DFT results

CaV2O5 (Pmmn, no. 59) / r2SCAN+U / net magnetic moment: 0.0 μB per atom
WOs8Pd (Amm2, no. 38) / DFT (r2SCAN) / net magnetic moment: 0.0 μB per atom
Cs5BiCrO3 (P21/m) / DFT (r2SCAN) / net magnetic moment: 0.0 μB per atom
Eu2BeZnSi2 (Pmmn, no. 59) / DFT (r2SCAN) / net magnetic moment: 2.3 μB per atom
Ba2UTiO6 (Immm, no. 71) / r2SCAN+U (remark: the magnetic order is undecided) / net magnetic moment: 0.2 μB per atom
Cs2Zn3GaP4 (C222, no. 21) / DFT (r2SCAN) / net magnetic moment: 0.0 μB per atom
LuPt2In (Fm-3m) / DFT (PBE) / net magnetic moment: 0.0 μB per atom
MgCrF6 (R-3) / r2SCAN+U / net magnetic moment: 0.2 μB per atom
CaNi5 (P6/mmm) / DFT (r2SCAN) / net magnetic moment: 0.4 μB per atom
Sr2CaAlO4F (Fmmm, no. 69) / hybrid DFT (HSE06) / net magnetic moment: 0.0 μB per atom
FeBe2P2 (P-3m1) / DFT (PBE) / net magnetic moment: 0.0 μB per atom
tetragonal lithium gadolinium tungstate (I-4, no. 82) / DFT (r2SCAN) / net magnetic moment: 0.6 μB per atom
Na2NiIO6 (C2) / r2SCAN+U (remark: the magnetic order is undecided) / net magnetic moment: 0.1 μB per atom
LiMoO2 (R-3m, no. 166) / r2SCAN+U+rVV10 / net magnetic moment: 0.0 μB per atom
monoclinic Cr3Te4 / DFT (r2SCAN) / net magnetic moment: 1.4 μB per atom [expt.: saturation moment per atom = 0.986 μB (monoclinic)]
MoSCl (P21/m) / r2SCAN+rVV10 / net magnetic moment: 0.0 μB per atom